amorphous Ga-Zn oxide (Ga:Zn = 1:1), O atom (bonded to 4 Zn; 3.63 Å from the defect) at interstitial H (charge -1; as a hydroxyl; nearest metals Zn at 2.5 Å, Zn at 2.6 Å, Zn at 3.0 Å, Ga at 3.0 Å and Zn at 3.2 Å) | DFT-r2SCAN (remark: not checked against measurements; a learned potential made the glass; metals trap two of the electrons; without the cell's charged background, about 0.2 eV higher per unit of positive charge; with the core hole its sign may differ) | initial-state O 1s binding-energy shift (relative to its element's mean in the defect-free film): -0.62 eV | initial-state O 1s binding-energy shift (relative to the same atom without the defect): -0.13 eV
amorphous Ga-Zn oxide (Ga:Zn = 2:1), O atom (bonded to 3 Ga; 2.71 Å from the defect) at an O vacancy holding one H (charge +1; as H on metal; the missing O was bonded to 2 Ga and 1 Zn; nearest metals Zn at 1.9 Å, Ga at 2.0 Å, Ga at 2.5 Å, Ga at 3.1 Å and Ga at 3.2 Å) | HSE06 on r²SCAN geometries (remark: such values missed their lab check; a learned potential made the glass) | quadrupole coupling C_Q of ¹⁷O: 5.89 MHz